DFT results

Q: What does r2SCAN meta-GGA give for KSrPb₂Hf₂TiTaS₁₂ (Pm, No. 6)?
A: The density is 5.44 g/cm³, the energy above the convex hull of competing phases is 28 meV per atom and the cohesive energy Ec is 4.92 eV atom⁻¹.

Task: estimate the r2SCAN+rVV10 result for BeAlAsPo (R3m).
Answer: net spin moment 0.0 μB per atom

Q: What does G0W0@r2SCAN give for SnSbSeSF (C2/m, No. 12) (start: r²SCAN)?
A: The minimum direct gap from r²SCAN-based G₀W₀ is 1.45 eV and the r2SCAN-based G0W0 direct–fundamental gap difference is 0.03 eV.

Q: What does r2SCAN meta-GGA give for Ag2PS3 (P21/c)?
A: The net spin moment is 0.0 μB per atom.